{"formula": "tetragonal Rh2Pt3Cu", "sg": "P4/mmm, no. 123", "xc": "r²SCAN", "real relative permittivity (n² − k²) at 633 nm": -24, "ε″(633 nm)": 25}
{"formula": "orthorhombic Cu3SeS2", "sg": "Cmcm, no. 63", "xc": "r²SCAN", "real relative permittivity (n² − k²) at 633 nm": 5.5, "ε″(633 nm)": 1.9}
{"formula": "Ba2Ir2In", "sg": "C2/c", "xc": "r²SCAN", "real relative permittivity (n² − k²) at 633 nm": 5.9, "ε″(633 nm)": 19}
{"formula": "tetragonal YSnTe", "sg": "P4/nmm, no. 129", "xc": "r2SCAN+rVV10", "real relative permittivity (n² − k²) at 633 nm": 0.64, "ε″(633 nm)": 5.9}
{"formula": "cubic TaFe2Ru", "sg": "F-43m, no. 216", "xc": "r²SCAN", "real relative permittivity (n² − k²) at 633 nm": 2.5, "ε″(633 nm)": 26}
{"formula": "hexagonal Zr3RhIr2Zn3", "sg": "P-62m, no. 189", "xc": "r²SCAN", "real relative permittivity (n² − k²) at 633 nm": 4.9, "ε″(633 nm)": 16}
{"formula": "trigonal Hf2Ni6Ge", "sg": "P-3m1, no. 164", "xc": "r²SCAN", "real relative permittivity (n² − k²) at 633 nm": -4.0, "ε″(633 nm)": 25}
{"formula": "cubic AgPd5Se8", "sg": "F-43m, no. 216", "xc": "r²SCAN", "real relative permittivity (n² − k²) at 633 nm": 0.10, "ε″(633 nm)": 18}